- a free-standing (100) film of 6 cation layers cut from polar orthorhombic (Pca21) ZrO2, polar axis c, 1×2 cell, bare, doped with 1 Ge for Zr per 51 Å² cell, dopants in the middle layers: PBEsol on r2SCAN+rVV10 geometries (remark: not checked against measurements; includes the doped film's leaving its phase) solution energy (rutile GeO2 consumed, monoclinic ZrO2 formed) -0.208 eV per Ge, magnitude of the change in the vacuum-level step ΔE_vac due to doping 0.01 eV
- m-Hf0.5Zr0.5O2 (-111) slab in vacuum (P21/c, 6 cation layers), Hf and Zr in alternate planes, bare, doped with 1 Ge for Hf per 44 Å² cell, dopants in the outermost cation layer: r2SCAN+rVV10 (remark: not checked against measurements) solution energy (rutile GeO2 consumed, monoclinic HfO2 formed) 0.448 eV per Ge, ΔE_vac(doped) − ΔE_vac(undoped) with ΔE_vac taken as dopant-side face minus far face -0.20 eV